First-principles data

MACE-MPA-0 (machine-learned potential) gives Ni6PdCo intermetallic (space group P4/mmm) a lowest optical phonon frequency at Γ (imaginary shown as negative) of 129.2 cm⁻¹. SG4 gives LiAg2TaSe4 (space group I-4) (-4.5% uniaxial strain along [100]) a CBM effective mass of 0.74 m_0. SCAN gives YCoIn5 intermetallic (space group P4/mmm) (+2.4% uniaxial strain along [001]) a calculated electronic band gap of 0.00 eV. DFT (PBEsol) predicts that In3Ga4P4As3 (space group R3m) (-3% biaxial strain in the (0001) plane) (remark: doubtful: the gap is so narrow that the bands may be crossed or inverted) has a calculated minimum direct band gap of 0.063 eV. DFT-LDA gives Zr5SSe9 (space group P3m1) a calculated minimum direct band gap of 0.806 eV. hybrid DFT (HSE06) gives Ag2NiAu (space group P4/mmm) a calculated electronic band gap of 0.00 eV. DFT (PBEsol) predicts that zirconium ruthenium silicide (ZrRu5Si4) (space group P4/mmm) (+3.38% shear strain between [001] and [100]) has a calculated electronic band gap of 0.00 eV. HSE06+D3 gives TaNb2Se6H3 (space group Cm) (Cm order with 67% unlike pairs) a V/N of 16.7 Å³ per atom. hybrid DFT (HSE06) predicts that potassium zirconium oxide (K2Zr2O5) (space group C2/m) has an onset energy of strong light absorption (abs. coeff. 10/μm) of 6.415 eV, a 589 nm reflectivity of 7.634 %, an index of refraction n for 589 nm light of 1.764, an Im(ñ) at 589 nm of 0.000, an index of refraction n for 193 nm light of 2.382 and an Im(ñ) at 193 nm of 0.150. PET-OMat-S (machine-learned potential) predicts that thulium lead silicide (Tm3PbSi) (space group Pm-3m) (remark: without LO-TO splitting) has a highest-frequency Γ mode without LO–TO splitting of 380 cm⁻¹. SCAN+rVV10 gives SnSiO4 (space group P312) a reciprocal of the direction-averaged inverse hole effective mass of 1.575 m_0. optB88-vdW gives Au6Si2O7 (space group P2/c) (remark: doubtful: it includes the strain energy of another functional's geometry) a ΔEf of -0.91 eV atom⁻¹. DFT (r2SCAN) predicts that indium gallium phosphide (In3GaP4) (space group Amm2) (+1.5% biaxial strain in the (001) plane) has a longest P–X distance (X = first-shell neighbor) of 2.585 angstrom and a relative change in the (001) interplanar spacing of -1.561 %. r2SCAN+rVV10 gives Nb7Ni intermetallic (space group Im-3m) (on the lattice of V7Ni) a DOS within ~0.2 eV of EF of 0.688 states/eV per atom and a maximum local spin moment of 0.000 μ_B. hybrid DFT (HSE06) gives Y3Co7Pt2 intermetallic (space group R-3m) a total magnetic moment per atom of 1.00 Bohr magnetons per atom. HSE06+D3(BJ) predicts that TiTeSe2 (space group Pm) (+2.4% uniaxial strain along [100]) has a calculated electronic band gap of 0.00 eV. WC predicts that NbW2Re4 intermetallic (space group I4mm) has a DOS within ~0.2 eV of EF of 0.848 states/eV per atom. SevenNet-0 (machine-learned potential) predicts that Sr2CdSeO6 (space group Fm-3m) has a polycrystalline shear modulus in the Voigt-Reuss-Hill approximation of 41.26 GPa, a polycrystalline Young's modulus (Hill) of 110.6 GPa, an elastic modulus C11 of 194.2 GPa, an elastic modulus C12 of 75.60 GPa, an elastic modulus C44 of 32.25 GPa and a Poisson's ratio (Voigt–Reuss–Hill average) of 0.340. r2SCAN+D3(BJ) gives ZrPtSe2Te2 (space group P-3m1) a lattice constant a of 3.888 angstrom, a cell parameter along the c axis of 12.01 angstrom, a mass density of 7.385 g/cm³ and an average nearest-neighbor distance ⟨dNN⟩ of 2.691 angstrom. DFT (r2SCAN) predicts that Ag2ZnSiO4 (space group Pc) (+1.6% biaxial strain in the (001) plane) has a longest Si–X distance (X = first-shell neighbor) of 1.646 angstrom and a relative change in the (001) interplanar spacing of -1.930 %. r2SCAN+SOC predicts that V10CuAu intermetallic (space group C2/m) (+4.5% shear strain between [010] and [100]) has a DOS within ~0.4 eV of EF of 1.018 states/eV per atom. r2SCAN+rVV10 predicts that CaMnCl4 (space group P2/m) has a V/N of 24.9 Å³ per atom. HISS predicts that C10H24N2NiO6 (space group C2) (at 2 GPa) has a maximum local spin moment of 1.759 μ_B. HSE06+D3(BJ) gives C20H18F2N2O4 (space group P-1) a calculated minimum direct band gap of 2.183 eV.